Calculations on oxygen vacancy near the a-Al2O3/a-InGa3Zn2O8 interface (6.5 Å into the amorphous InGa3Zn2O8 from interface 2, at a site bonded to 1 Ga + 2 In + 1 Zn) with HISS (remark: one site in one model; the glass itself may hold the carrier; a nearby site is lower; a lower state of another sort isn't counted; not converged with the cell's size; a lower structure may be missing; the same calculation in HSE06 missed its lab check) yield a transition level above valence band of amorphous InGa3Zn2O8 (+2/0) of 3.40 eV.

Calculations on the electron-induced dipolar dissociation of gaseous Si(CF3)Cl2 into Cl⁻ and Si(CF3)Cl⁺ with PBE0-D3(BJ)//ωB97X-D3(BJ) (remark: not checked against measurements) yield a thermochemical threshold energy at 0 K of 9.19 eV.

With PBE0-D3(BJ)//ωB97X-D3(BJ), we obtain for the gas-phase dissociation BHFCl → BHF + Cl (remark: not checked against measurements) a bond dissociation energy at 0 K of 5.26 eV.

With r2SCAN+rVV10, we obtain for the reaction O-ZnEt* + H2O → O-Zn(OH)* + C2H6 (co-reactant's ligand exchange; following O-H* + ZnEt2 → O-ZnEt* + C2H6; the grafted Zn is bonded to one O and one OH of the surface) on hydroxylated wurtzite ZnO(0001) (5.6 bridging OH nm⁻²) (1.08 nm² cell) (remark: not checked against measurements; the polar slab has an unscreened field) an adsorption energy before reaction (negative if bound) of -1.24 eV, a reaction energy (from the separated reactants to the separated products) of -1.00 eV, a reaction energy (from the separated reactants to the adsorbed products, before desorption) of -1.38 eV and a desorption energy of the gaseous product of 0.38 eV.

With r2SCAN, we obtain for charge-compensated Y/Si co-doped polar orthorhombic ZrO2 (Pca2_1) with Y on 6.25% and Si on 3.12% of cation sites and vacancies on 1.56% of O sites (stress-free, one quasi-random Zr29Y2SiO63 cell, single domain, axis 1 the long one and 3 along the polarization as counted from fluorite) (remark: not checked against measurements; functionals disagree widely) a piezoelectric constant e33 of -0.58 C/m².

Calculations on the etch step (*O)2(*S)SiF + HCl(g) → (*O)2SiClF + *SH (HCl breaking the Si-S back bond; S in place of one of the site's O neighbours) on α-cristobalite SiO2(101) with 4.9 single silanols per nm² (1.63 nm² cell) with transition-state theory on r2SCAN+rVV10 (remark: this method missed its lab check on barriers) yield a log10 of the rate of crossing the barrier in s⁻¹ (from the gas at 1 Torr, per free site, 25 °C) of -13.8, a log10 of the rate of crossing the barrier in s⁻¹ (from the gas at 1 Torr, per free site, 250 °C) of -6.7, a log10 of the rate of crossing the barrier in s⁻¹ (from the gas at 1 Torr, per free site, 600 °C) of -2.9, a log10 of the rate constant of crossing the barrier in s⁻¹ (from the adsorbed state, 25 °C) of -9.2, a log10 of the rate constant of crossing the barrier in s⁻¹ (from the adsorbed state, 250 °C) of -0.2 and a log10 of the rate constant of crossing the barrier in s⁻¹ (from the adsorbed state, 600 °C) of 4.5.

Calculations on (0001) cleavage through a layer of substitutional Ti on Co sites in Co (P63/mmc, no. 194) (4.78 Ti per nm² or 1 per 4 primitive cells of the plane, neutral cell, cut between atomic planes 1.98 Å apart) with PBEsol (remark: not checked against measurements) yield a change in the rigid work of separation per Ti atom (from the pure crystal's) of -0.02 eV, a peak traction (in rigid separation) of 35.0 GPa and a relative change in the peak traction (from the pure crystal's) of -3.6 %.

With r2SCAN, we obtain for an O atom (neighbours Zn at 1.93 Å (which has 4 O), Zn at 1.97 Å (4 O), Zn at 2.10 Å (4 O), In at 2.10 Å (5 O); 2.32 Å from the defect) at an O vacancy holding one H (charge -1; as H on metal; the missing O was bonded to 1 Ga and 3 Zn; nearest metals Zn at 1.8 Å, Zn at 1.9 Å, Zn at 2.0 Å, Ga at 3.0 Å and In at 3.3 Å) in non-crystalline InGaZnO4 (remark: not checked against measurements; a learned potential made the glass; it may ionize in a larger cell; metals trap two of the electrons, and in HSE06 such forms are almost never as stable as charge +1; without the cell's charged background, about 0.2 eV higher per unit of positive charge; with the core hole its sign may differ) an initial-state O 1s binding-energy shift (relative to its element's mean in the defect-free film) of -0.42 eV and an initial-state O 1s binding-energy shift (relative to the same atom without the defect) of -0.79 eV.